First-principles data

crystal, case, theory, remark, ΔH_298 with respect to the isolated reactants [kJ/mol]
reactant complex of the gas-phase abstraction WH2Cp2 + OH → WHCp2 + H2O, 2S+1 = 2, ωB97M-V//ωB97X-D3(BJ), not checked against measurements; strong spin-orbit coupling is left out, -122.1
intermediate of the gas-phase ligand exchange Cu(Me-amd) + SiH3N(CH3)2 → Cu(N(CH3)2) + SiH3N(C(CH3)(NCH3))(CH3), "singlet, with both the old and the new bonds; Me-amd: N,N'-dimethylacetamidinate", PW6B95-D3(BJ)//ωB97X-D3(BJ), not checked against measurements, -108.4
reactant complex of the gas-phase protolysis Ir(EtCp)(cod) + HI → Ir(cod)I + EtCpH, "singlet; EtCpH: 1-ethylcyclopentadiene, cod: 1,5-cyclooctadiene", r2SCAN-D4//ωB97X-D3(BJ), not checked against measurements, -29.6
product complex of the gas-phase protolysis Ta((CH3)3CN)(N(CH3)2)3 + HCl → Ta((CH3)3CN)(N(CH3)2)2Cl + HN(CH3)2, spin-zero state, ωB97M-V//ωB97X-D3(BJ), not checked against measurements, -156.0
pre-reaction complex of the gas-phase reaction MoOF4 + Si(OH)(OSiH3)3 → Mo(OSi(OSiH3)3)(OH)F4, singlet; second reactant: a molecular model of a lone silanol; surface modeled: silica, PW6B95-D3(BJ)//ωB97X-D3(BJ), not checked against measurements, -37.4
product complex of the gas-phase reaction Hf(CH3)2Cp2 + SiH(OSiH3)3 → HfH(CH3)Cp2 + Si(CH3)(OSiH3)3, singlet; second reactant: a molecular model of a hydride; surface modeled: silica, PW6B95-D3(BJ)//ωB97X-D3(BJ), not checked against measurements, -72.0
the reactant complex of the gas-phase ligand exchange Ir(EtCp)(chd) + Al(CH3)3 → Ir(CH3)(chd) + Al(EtCp)(CH3)2, "singlet; chd: 1,3-cyclohexadiene", PBE0-D3(BJ)//ωB97X-D3(BJ), not checked against measurements, -26.6
the reactant complex of the gas-phase ligand exchange Ir(C2H4)2Cp + AlH3 → IrH(C2H4)2 + AlH2Cp, singlet, PBE0-D3(BJ)//ωB97X-D3(BJ), not checked against measurements, -82.4
reactant complex of the gas-phase ligand exchange Cu(Me-amd) + SiH3N(CH3)2 → Cu(N(CH3)2) + SiH3N(C(CH3)(NCH3))(CH3), "singlet; Me-amd: N,N'-dimethylacetamidinate", PBE0-D3(BJ)//ωB97X-D3(BJ), not checked against measurements, -118.6
pre-reactive complex in the gas-phase reaction of Mo(CO)5 with Si(NH2)4 to give MoH(NHSi(NH2)3)(CO)5, singlet; second reactant: a molecular model of an amino group; surface modeled: silicon nitride, r2SCAN-D4//ωB97X-D3(BJ), not checked against measurements, -129.2
reactant complex of the gas-phase ligand exchange Rh(CH2CHCHCH2)Cp + AlH3 → RhH(CH2CHCHCH2) + AlH2Cp, spin-zero state, PW6B95-D3(BJ)//ωB97X-D3(BJ), not checked against measurements, -95.3
reactant complex of the gas-phase oxidative addition Ir(acac)(CO) + N2H4 → Ir(acac)(NH2)2(CO), singlet; acac: acetylacetonate, r2SCAN-D4//ωB97X-D3(BJ), not checked against measurements, -215.2
intermediate of the gas-phase ligand exchange NiCp2 + Al(CH3)3 → Ni(CH3)Cp + Al(CH3)2Cp, "triplet electronic state, with both the bonds the reaction breaks and those it forms", r2SCAN-D4//ωB97X-D3(BJ), not checked against measurements, 6.1
reactant complex of the gas-phase oxidative addition MoHCp(CO)2 + NH3 → MoH2(NH2)Cp(CO)2, spin-zero state, PBE0-D3(BJ)//ωB97X-D3(BJ), not checked against measurements, -127.8
reactant complex of the gas-phase reaction CoCp(CO) + Si(OH)2(OSiH3)2 → CoH(OSi(OH)(OSiH3)2)Cp(CO), triplet; second reactant: a molecular model of a geminal silanol; surface modeled: silica, PW6B95-D3(BJ)//ωB97X-D3(BJ), not checked against measurements, -44.6
product-complex minimum on the gas-phase potential energy surface for WF6 + Si(NH2)4 → W(NH2)F5 + SiF(NH2)3, singlet; second reactant: a molecular model of an amino group; surface modeled: silicon nitride, r2SCAN-D4//ωB97X-D3(BJ), not checked against measurements, -80.4
product complex for the gas-phase abstraction reaction WOCl4 + CH3 → WOCl3 + CH3Cl, 2S+1 = 2, PBE0-D3(BJ)//ωB97X-D3(BJ), not checked against measurements; strong spin-orbit coupling is left out, -117.9
intermediate of the gas-phase oxidative addition Ru(C2H5)Cp(CO) + CH4 → RuH(C2H5)(CH3)Cp(CO), "singlet state, after bond formation but before bond cleavage", ωB97M-V//ωB97X-D3(BJ), not checked against measurements, 37.7
product complex of the gas-phase protolysis Ir(acac)(cod) + CH3OH → Ir(CH3O)(cod) + Hacac, "singlet; Hacac: acetylacetone (enol), acac: acetylacetonate, cod: 1,5-cyclooctadiene", ωB97M-V//ωB97X-D3(BJ), not checked against measurements, 60.0
product-side complex on the gas-phase silylation pathway from Pt(CH2CHCH2)2 + SiH4 to Pt(CH2CHCH2)(SiH3) + CH3CHCH2, spin-zero state, PBE0-D3(BJ)//ωB97X-D3(BJ), not checked against measurements, -119.1
product complex for the gas-phase abstraction reaction MoO2Cl2 + SiCl3 → MoO2Cl + SiCl4, 2S+1 = 2, r2SCAN-D4//ωB97X-D3(BJ), not checked against measurements, -36.2
entrance-channel complex for Mo(CO)5(g) + SiH3OH(g) → MoH(OSiH3)(CO)5(g), "singlet; second reactant: a molecular model of a lone silanol, in its smallest model; surface modeled: silica", ωB97M-V//ωB97X-D3(BJ), not checked against measurements, -76.0
pre-reactive complex for the oxidative addition reaction Ru(CH2CHCHCH2)(CO)2 + SiH2Cl2 → RuH(CH2CHCHCH2)(SiHCl2)(CO)2 in the gas phase, spin-zero state, ωB97M-V//ωB97X-D3(BJ), not checked against measurements, -55.2
pre-reactive complex for the oxidative addition reaction Pt(PF3)3 + Si2H6 → Pt(SiH3)2(PF3)3 in the gas phase, spin-zero state, r2SCAN-D4//ωB97X-D3(BJ), not checked against measurements, -44.4
gas-phase complex formed between WOF4 and SiH2Cl2 prior to the addition step that gives W(SiH2ClO)ClF4, spin-zero state, ωB97M-V//ωB97X-D3(BJ), not checked against measurements, -29.1
pre-reactive complex of the abstraction Ga(C2H5)3 + H → Ga(C2H4)(C2H5)2 + H2 in the gas phase, 2S+1 = 2, PBE0-D3(BJ)//ωB97X-D3(BJ), not checked against measurements, -74.1
entrance-channel complex of the gas-phase InCl3 + N2H4 → In(NH2NH)Cl2 + HCl protolysis, spin-zero state, ωB97M-V//ωB97X-D3(BJ), not checked against measurements, -125.8
association complex formed by RuF5 and Si2H6 in the gas phase before they exchange ligands to yield RuHF4 and SiH3SiH2F, quartet state, ωB97M-V//ωB97X-D3(BJ), not checked against measurements, -82.1
"protonolysis intermediate (SiH3N(CH3)2 + HI → SiH3I + HN(CH3)2, gas phase)", "spin multiplicity 1, reacting bonds limited to the existing Si-N and the new H-N", r2SCAN-D4//ωB97X-D3(BJ), not checked against measurements, -41.8
intermediate of the gas-phase ligand exchange Rh(C2H4)2(acac) + AlH3 → RhH(C2H4)2 + AlH2(acac), "singlet, with both the old and the new bonds; acac: acetylacetonate", PBE0-D3(BJ)//ωB97X-D3(BJ), not checked against measurements, -157.8
an intermediate of the gas-phase oxidative addition RhCl3 + SiH4 → RhH(SiH3)Cl3, "singlet, with both the old and the new bonds", ωB97M-V//ωB97X-D3(BJ), not checked against measurements; a ground state's spin is unsure, -62.2
intermediate of the gas-phase ligand exchange Ir(C2H4)2Cp + AlH3 → IrH(C2H4)2 + AlH2Cp, "singlet state, after bond formation but before bond cleavage", ωB97M-V//ωB97X-D3(BJ), not checked against measurements, -68.1